Calculated properties

Within PBEsol, a TiNb(110) slab in I41/amd (t_film = 9.1 Å) is found to have an average nearest-neighbor distance ⟨d_NN⟩ of 2.681 Å, a separation of the film's two opposite outermost atomic planes of 6.691 Å and a closest atom–atom distance of 2.672 Å.